Simulation summary

According to rev-vdW-DF2, the reaction N2O* → N2* + O* on Ru(0001) precovered with 3.1 Me-amd per nm² (1.59 nm² cell, Me-amd: N,N'-dimethylacetamidinate) (remark: this method missed its lab check on clean surfaces' barriers; the saddle has no imaginary mode on a rigid slab; the saddle is mainly another motion than the bond's breaking) has an E_TS − E_IS, with the adsorbed reactant as initial state of 0.22 eV, an E_a of the reverse step, with the products adsorbed apart as the reference of 3.07 eV and an apparent activation energy relative to the gas-phase reactant of -1.01 eV.
According to rev-vdW-DF2, the reaction CoCp(CO)2* → Co(CO)2* + (Cp)* on Co/Si-terminated CoSi(100) precovered with 1.9 (Cp) per nm² (1.56 nm² cell) (remark: this method missed its lab check on clean surfaces' barriers; the barrier may be far too high, as the path may not begin at the reactant's lowest pose) has an apparent activation energy relative to the gas-phase reactant of -1.26 eV.
According to BEEF-vdW on rescaled rev-vdW-DF2 geometries, near-surface diffusion of atomic O into the Cu(111) slab (θ_O = 5.9 nm⁻² (3 atoms/cell), least-bound adatom, IS: lowest on-surface minimum, FS: lowest subsurface minimum at depth ≤ 2.15 Å, rest of the adlayer still adsorbed) (remark: not checked against measurements; the saddle leads to a state with another adatom moved) has a ZPE-uncorrected overall barrier of 1.10 eV.
According to rev-vdW-DF2, the elementary step Ta(CH3)3Cl2* → Ta(CH3)3Cl* + Cl* on Al3Ta(110) (Al termination) with CH3CH(CH2)CH3 pre-adsorbed at 3.6 per nm² (supercell area of 1.4 nm²) (remark: the barrier may be too high, as the path starts above the reactants' lowest state; the saddle has no imaginary mode on a rigid slab; the layer rearranges into a higher form than its reference, and a lower one may exist) has a Ta–Cl distance in the transition state, breaking bond of 4.01 Å, a transition-state net Bader charge of the adsorbate of -0.45 e and a ZPE(TS) − ZPE(reactant state) of -0.10 eV.
According to PBEsol on HSE06 geometries, a pair made of Si-site As and Si-site Mg in 4H-SiC (4H polytype, charge +1, spin 1, on the hexagonal site of Si and the quasi-cubic site of Si, about Cs symmetry, nucleus: C with 3 Si at 1.85 to 1.86 Å and 1 Mg at 2.13 Å, with the most spin) has a ¹³C Fermi contact term a of 11.2 MHz, a b(¹³C) (where A∥ = a + 2b) of 15.6 MHz and a net spin within the atom's Voronoi cell of 0.344 electrons.
At the r2SCAN+rVV10 level, a gain peak (mostly the Si-H stretch of SiH bonded to two Cl and Si) in the infrared difference spectrum (after less before, reacting groups only, field normal to the surface, 20 cm-1 line width) of the step SiHCl3(g) → SiHCl2* + Cl* (at two neighbouring top atoms (bare Si and bare Si)) on otherwise H-terminated Si(111) (1.2 nm² surface cell) (remark: the product may have lower forms) shows an ω_harm of 2225 cm-1.
According to DD-PBE0 on HSE06 geometries, a pair made of Y-site Al and Y-site Ge in C-type Y2O3 (charge 0, spin 1/2, on the Y site with 6 O at a mean 2.28 Å and the Y site with 6 O at a mean 2.28 Å, about C1 symmetry, nucleus: O with 1 Ge at 1.89 Å and 3 Y at 2.37 to 2.47 Å, 1.89 Å from the atom with the most spin) (remark: this charge is never the stable one) has a ¹⁷O Fermi contact term of -64.3 MHz, a uniaxial hyperfine constant b of the oxygen-17 nucleus (A∥ = a + 2b) of -16.7 MHz, a ¹⁷O C_Q of -4.99 MHz and a net spin within the atom's Voronoi cell of 0.104 electrons.
According to r²SCAN, vanadium diffusion via vacancies in HfN [No. 225] (Hf-site substitutional–vacancy pair, vacancy also on the Hf site) (remark: this method missed its lab check) has a diffusion activation energy at constant vacancy concentration of 4.01 eV.